First-principles data

* p(2×2) asymmetric-dimer phase of clean Si0.5Ge0.5(100), C atom (bonded to F and 2 C; one of 2 alike) of intact adsorbed hexafluorobutadiene, adsorbed at an areal density of 0.82/nm²: r2SCAN+rVV10 (remark: one random arrangement of the alloy) r(C-F) 1.33 Å, shortest C–C bond length 1.34 Å, upper end of the C–C bond-length range 1.50 Å, z coordinate relative to the highest non-hydrogen atom of the slab without adsorbate 2.2 Å